Calculated properties

MACE-MPA-0 (machine-learned potential) gives beta-SiC an energy relative to the P63mc phase of -1.26 meV atom⁻¹.